When the La-Cu-In compound La4Cu3In in Pmm2, no. 25 is calculated with DFT (r2SCAN), the number of electrons in occupied 5s states per In atom is 1.2, the In 5s-band center vs. EF (occupied states) is -5.67 eV, the number of electrons in occupied 5p states per In atom is 2.3 and the In 5p-band center vs. EF (occupied states) is -1.62 eV.